First-principles data

We ran HSE06@PBE on the neutral O vacancy (5-fold site) in TaK₃O₈ [No. 121] (24-atom cell) and found that its calculated max. energy gap near E_F is 5.459 eV and its calculated E_LUMO − E_HOMO is 5.459 eV.
We ran vdW-DF-cx on Co3Cu [P-6m2] and found that its ΔE_f is 0.07 eV atom⁻¹.
When the (110) surface of TaWO4 [I41md] (4.9 Å film) is calculated with r²SCAN (remark: doubtful: it includes the strain energy of another functional's geometry), the γ_surf is 1.68 J/m2.
We ran PBE+D4 on a neutral Cu interstitial in wurtzite ZnSe [P63mc] (36-atom cell) and found that its calculated max. energy gap near E_F is 0.930 eV and its calculated E_LUMO − E_HOMO is 0.000 eV. When undoped ZnSe (wurtzite, P63mc) is measured, the band gap is 2.8 eV (300 K, direct).